Simulation summary

According to r2SCAN meta-GGA, La1 Pt2 Zn2 (I4/mmm) has an electron-phonon coupling strength of 0.49, a relative contribution of the three lowest phonon branches to λ of 57 %, a superconducting critical temperature Tc of 0.40 K, a superconducting Tc from anisotropic theory of 0.43 K, a critical temperature Tc estimated with McMillan's equation of 0.50 K and an Allen–Dynes Tc of 0.51 K.
According to PBEsol + SOC, Cu1 Sb2 Y1 (P4/nmm) has an electron-phonon coupling strength of 0.33, a relative contribution of the three lowest phonon branches to λ of 29 %, a superconducting critical temperature Tc of 0.00 K, a superconducting Tc from anisotropic theory of 0.00 K, a phonon-enhanced Sommerfeld coefficient of 3.2 mJ/(K² mol of formula units) and a spin-summed Fermi-level DOS of 0.26 per eV per atom.